{"formula": "Sr2Nd4Y2Bi4O6Te", "sg": "I4/mmm, No. 139", "xc": "DFT (r2SCAN)", "cell volume per atom [A^3/atom]": 24}
{"formula": "K3MgTiBr9", "sg": "P6_3, No. 173", "xc": "DFT (r2SCAN)", "cell volume per atom [A^3/atom]": 32}